* Ce-doped polar orthorhombic ZrO₂ (Pca2₁) with Ce on 6.25% of cation sites, polar-phase (111) in-plane lattice, ε_∥ = -1%, this phase in its lowest-energy epitaxial orientation, single quasirandom Zr₃₀Ce₂O₆₄ supercell: r²SCAN (remark: not checked against measurements) energy relative to the polar Pca21 film 0.0 meV per formula unit